With PBE0-D3(BJ)/SMD//B3LYP-D4, we obtain for the Si-Si bond-breaking attack of NH$_2$O⁻(aq) on the Si(SiH$_3$)$_2$(OH)-SiH$_3$ cluster model of silicon (3 further explicit waters, etchant at 1 mol/L, associative path) (remark: this method missed its lab check) a Gibbs free energy of the product complex relative to the separated reactants at 25 °C of -74.4 kJ mol⁻¹.

With ωB97M-V/SMD//B3LYP-D4, we obtain for the Si-Si bond-breaking attack of HF$_2$⁻(aq) on the SiH(OH)$_2$-SiH$_3$ cluster model of silicon (3 further explicit waters, etchant at 1 mol/L, associative path) (remark: this method missed its lab check) a Gibbs free energy of the product complex relative to the separated reactants at 25 °C of -114.6 kJ mol⁻¹.

With ωB97M-V/SMD//B3LYP-D4, we obtain for H$_2$PO$_4$⁻-assisted hydrolysis of the Si–O bond in Si(OH)$_3$-OSiH$_3$ (SiO$_2$ cluster model) in aqueous solution (3 further explicit waters, etchant at 1 mol/L, associative path) (remark: this method missed its lab check) a Gibbs free energy of the product complex relative to the separated reactants at 25 °C of 26.3 kJ mol⁻¹.

With PBE0-D3(BJ)/SMD//B3LYP-D4, we obtain for H$_3$PO$_4$-assisted hydrolysis of the Si–Ge bond in the SiGe cluster model Si(GeH$_3$)(OH)$_2$-GeH$_3$ in aqueous solution (3 further explicit waters, etchant at 1 mol/L, associative path) (remark: this method missed its lab check) a Gibbs free energy of the product complex relative to the separated reactants at 25 °C of -63.9 kJ mol⁻¹.

Calculations on the aqueous cleavage of the Ti-O bond of Ti(OH)3-OSi(OH)3 (a cluster model of a silicate of Ti) by HF (3 further explicit waters, etchant at 1 mol/L, a path on which the metal first binds the new group) with r2SCAN-D4/SMD//B3LYP-D4 (remark: this method missed its lab check; includes the metal's uptake of water; the metal may hold too few waters; forms with a further bridge, which can be much lower, were left out) yield a Gibbs free energy of the product complex relative to the separated reactants at 25 °C of -10.8 kJ mol⁻¹.

Calculations on the aqueous cleavage of the Si-N bond of Si(NH2)3-NH2 (a cluster model of silicon nitride) by two HF (3 further explicit waters, etchant at 1 mol/L, its parts already together, associative path) with DLPNO-CCSD(T)/CBS//B3LYP-D4 plus ωB97M-V/SMD solvation (remark: this method missed its lab check) yield a Gibbs free energy of the product complex relative to the separated reactants at 25 °C of -117.9 kJ mol⁻¹.

Calculations on the aqueous cleavage of the Ge-Ge bond of Ge(OH)2-Ge on an edge of a ten-atom cage cut from germanium and capped with H, as on a (100) face (a cluster model of germanium) by HF (3 further explicit waters, etchant at 1 mol/L, associative path) with PBE0-D3(BJ)/SMD//B3LYP-D4 (remark: this method missed its lab check) yield a Gibbs free energy of the product complex relative to the separated reactants at 25 °C of 21.3 kJ mol⁻¹.

Calculations on the aqueous cleavage of the In-O bond of In(OH)2(H2O)-OGa(OH)2(H2O) (a cluster model of an oxide of In, Ga, Zn or Sn, such as IGZO or ITO) by HF2⁻ (3 further explicit waters, etchant at 1 mol/L, a path on which the metal first binds the new group) with ωB97M-V/SMD//B3LYP-D4 (remark: this method missed its lab check; includes the metal's uptake of water; the metal may hold too few waters; forms with a further bridge, which can be much lower, were left out) yield a Gibbs free energy of the product complex relative to the separated reactants at 25 °C of -43.1 kJ mol⁻¹.

With r2SCAN-D4/SMD//B3LYP-D4, we obtain for the breaking of the Si-Si bond by HF$_2$⁻ in aqueous solution (silicon below its native oxide modeled as the cluster Si(OSiH$_3$)$_3$-SiH$_3$) (3 further explicit waters, etchant at 1 mol/L, associative path) (remark: this method missed its lab check) a Gibbs free energy of the product complex relative to the separated reactants at 25 °C of -104.4 kJ mol⁻¹.

Calculations on the aqueous cleavage of the Si-Si bond of Si(OSiH3)(SiH3)(OH)-SiH3 (a cluster model of silicon with oxygen) by HF2⁻ (3 further explicit waters, etchant at 1 mol/L, associative path) with ωB97M-V/C-PCM//B3LYP-D4 (remark: this method missed its lab check) yield a Gibbs free energy of the product complex relative to the separated reactants at 25 °C of -121.4 kJ mol⁻¹.

With LC-ωPBE-D3(BJ)/SMD//B3LYP-D4, we obtain for HF$_2$⁻-mediated Si–O bond scission in the SiO$_2$ model cluster SiF$_3$-OSiH$_3$ in water (3 further explicit waters, etchant at 1 mol/L, associative path) (remark: this method missed its lab check) a Gibbs free energy of the product complex relative to the separated reactants at 25 °C of -37.7 kJ mol⁻¹.

With r2SCAN-D4/SMD//B3LYP-D4, we obtain for the aqueous cleavage of the Si-O bond of Si(OH)3-OSn(OH)3 (a cluster model of a silicate of Sn) by HF with H3O⁺ (3 further explicit waters, etchant at 1 mol/L, its parts already together, associative path) (remark: this method missed its lab check; includes the metal's uptake of water; the metal may hold too few waters; forms with a further bridge, which can be much lower, were left out) a Gibbs free energy of the product complex relative to the separated reactants at 25 °C of -64.0 kJ mol⁻¹.

Calculations on the aqueous cleavage of the Si-O bond of Si(OH)2F-OSiH3 (a cluster model of SiO2) by HF with acetic acid (3 further explicit waters, etchant at 1 mol/L, its parts already together, associative path) with PBE0-D3(BJ)/SMD//B3LYP-D4 (remark: this method missed its lab check) yield a Gibbs free energy of the product complex relative to the separated reactants at 25 °C of 13.2 kJ mol⁻¹.

With ωB97M-V/C-PCM//B3LYP-D4, we obtain for the aqueous cleavage of the Ge-O bond of Ge(OH)3-OH by HF2⁻ (3 further explicit waters, etchant at 1 mol/L, associative path) (remark: this method missed its lab check) a Gibbs free energy of the product complex relative to the separated reactants at 25 °C of -22.3 kJ mol⁻¹.

Calculations on NH$_4$⁺-assisted Si–O cleavage by aqueous HF$_2$⁻ in the Si(OSiH$_3$)$_3$-OH model of SiO$_2$ (3 further explicit waters, etchant at 1 mol/L, its parts already together, associative path) with ωB97M-V/SMD//B3LYP-D4 (remark: this method missed its lab check) yield a Gibbs free energy of the product complex relative to the separated reactants at 25 °C of -0.6 kJ mol⁻¹.

With LC-ωPBE-D3(BJ)/SMD//B3LYP-D4, we obtain for neutral hydrolysis of the Si–O bond in SiF$_3$-OPO(OH)$_2$ (a cluster model of phosphosilicate glass) in aqueous solution (3 further explicit waters, in pure water, associative path) (remark: this method missed its lab check) a Gibbs free energy of the product complex relative to the separated reactants at 25 °C of -34.8 kJ mol⁻¹.